Computed values

## bixbyite In2O3 in Ia-3, Ag on In's site, charge +1, spin 1/2, on the In site with 6 O at a mean 2.18 Å, about Ci symmetry, nucleus: In with 6 O at 2.13 to 2.22 Å, 3.87 Å from the atom with the most spin, mean of 2 alike
r²SCAN on HSE06 geometries results
remark: the sign means little, as η is near 1
NQCC of ¹¹⁵In: -102 MHz